First-principles data

Crystal, Symmetry, System, Theory, Result
zirconium vanadium copper germanide ZrVCu2Ge4, "P4mm, no. 99", -, PBEsol, elastic stiffness constant C33 208.4 GPa; elastic stiffness constant C44 96.72 GPa; Voigt-Reuss-Hill Poisson ratio ν_VRH 0.244; polycrystalline longitudinal sound velocity 5.679 km s⁻¹; v_t (polycrystal) 3.305 km s⁻¹; Θ_D (elastic) 443.7 K
TaNb2W4Cu, R-3m, -, r2SCAN, elastic stiffness constant C33 398.8 GPa; elastic stiffness constant C44 72.86 GPa; Voigt-Reuss-Hill Poisson ratio ν_VRH 0.339; polycrystalline longitudinal sound velocity 4.887 km s⁻¹; v_t (polycrystal) 2.413 km s⁻¹; Θ_D (elastic) 318.9 K
CaB2GeO6, "R-3, no. 148", -, r2SCAN, elastic stiffness constant C33 164.2 GPa; elastic stiffness constant C44 54.49 GPa; Voigt-Reuss-Hill Poisson ratio ν_VRH 0.276; polycrystalline longitudinal sound velocity 8.003 km s⁻¹; v_t (polycrystal) 4.449 km s⁻¹; Θ_D (elastic) 683.5 K
Ac2SeTeH2, "P-3m1, no. 164", on the lattice of Ac2SeTeF2, PBEsol, elastic stiffness constant C33 90.17 GPa; elastic stiffness constant C44 38.78 GPa; Voigt-Reuss-Hill Poisson ratio ν_VRH 0.209; polycrystalline longitudinal sound velocity 3.660 km s⁻¹; v_t (polycrystal) 2.219 km s⁻¹; Θ_D (elastic) 253.3 K
InAl3P3As, "P3m1, no. 156", on the lattice of GaAl3P3As, PBEsol, elastic stiffness constant C33 180.1 GPa; elastic stiffness constant C44 29.41 GPa; Voigt-Reuss-Hill Poisson ratio ν_VRH 0.331; polycrystalline longitudinal sound velocity 6.416 km s⁻¹; v_t (polycrystal) 3.224 km s⁻¹; Θ_D (elastic) 390.3 K
Zr2GeC MAX phase, P63/mmc, -, HSE06, elastic stiffness constant C33 277.5 GPa; elastic stiffness constant C44 109.5 GPa; Voigt-Reuss-Hill Poisson ratio ν_VRH 0.230; polycrystalline longitudinal sound velocity 6.536 km s⁻¹; v_t (polycrystal) 3.869 km s⁻¹; Θ_D (elastic) 502.5 K
caesium nitrite, "P3_121, no. 152", -, r2SCAN, elastic stiffness constant C33 31.00 GPa; elastic stiffness constant C44 5.67 GPa; Voigt-Reuss-Hill Poisson ratio ν_VRH 0.328; polycrystalline longitudinal sound velocity 2.791 km s⁻¹; v_t (polycrystal) 1.412 km s⁻¹; Θ_D (elastic) 173.7 K
Nb-Ni compound Nb4Ni3, "P6/mmm, no. 191", on the lattice of Nb4Au3, PBEsol, elastic stiffness constant C33 225.4 GPa; elastic stiffness constant C44 51.48 GPa; Voigt-Reuss-Hill Poisson ratio ν_VRH 0.189; polycrystalline longitudinal sound velocity 4.662 km s⁻¹; v_t (polycrystal) 2.888 km s⁻¹; Θ_D (elastic) 365.6 K
yttrium scandium copper oxide YScCu2O4, "P-3m1, no. 164", -, PBEsol, elastic stiffness constant C33 331.2 GPa; elastic stiffness constant C44 15.30 GPa; Voigt-Reuss-Hill Poisson ratio ν_VRH 0.372
rubidium lithium platinum fluoride RbLiPtF6, "P312, no. 149", -, AM05, elastic stiffness constant C33 35.56 GPa; elastic stiffness constant C44 11.24 GPa; Voigt-Reuss-Hill Poisson ratio ν_VRH 0.304; polycrystalline longitudinal sound velocity 2.851 km s⁻¹; v_t (polycrystal) 1.514 km s⁻¹; Θ_D (elastic) 194.9 K
Ta-Ru compound Ta7Ru, "I4/mmm, no. 139", -, PBEsol, elastic stiffness constant C33 329.4 GPa; elastic stiffness constant C44 74.17 GPa; Voigt-Reuss-Hill Poisson ratio ν_VRH 0.346; polycrystalline longitudinal sound velocity 4.423 km s⁻¹; v_t (polycrystal) 2.148 km s⁻¹; Θ_D (elastic) 279.5 K
CuCd2AlTe4, I-42m, -, HSE06, elastic stiffness constant C33 60.36 GPa; elastic stiffness constant C44 25.42 GPa; Voigt-Reuss-Hill Poisson ratio ν_VRH 0.314; polycrystalline longitudinal sound velocity 3.560 km s⁻¹; v_t (polycrystal) 1.855 km s⁻¹; Θ_D (elastic) 196.0 K
Ca-Pt-Sn compound Ca5Pt2Sn, "I4/mcm, no. 140", -, r2SCAN, elastic stiffness constant C33 56.15 GPa; elastic stiffness constant C44 24.28 GPa; Voigt-Reuss-Hill Poisson ratio ν_VRH 0.293; polycrystalline longitudinal sound velocity 3.646 km s⁻¹; v_t (polycrystal) 1.974 km s⁻¹; Θ_D (elastic) 217.0 K
tin silicide SnSi5, "R32, no. 155", -, PBEsol, elastic stiffness constant C33 184.3 GPa; elastic stiffness constant C44 39.12 GPa; Voigt-Reuss-Hill Poisson ratio ν_VRH 0.239; Vickers hardness (empirical model) 7.680 GPa; polycrystalline longitudinal sound velocity 6.742 km s⁻¹; v_t (polycrystal) 3.947 km s⁻¹
LaKSeTe, "R3m, no. 160", -, HSE06, elastic stiffness constant C33 42.62 GPa; elastic stiffness constant C44 17.17 GPa; Voigt-Reuss-Hill Poisson ratio ν_VRH 0.247; polycrystalline longitudinal sound velocity 3.451 km s⁻¹; v_t (polycrystal) 2.000 km s⁻¹; Θ_D (elastic) 200.6 K
strontium bismuth iodide Sr2BiI, "P4/mmm, no. 123", on the lattice of Ca2BiI, r2SCAN, elastic stiffness constant C33 160.8 GPa; elastic stiffness constant C44 10.79 GPa; Voigt-Reuss-Hill Poisson ratio ν_VRH 0.305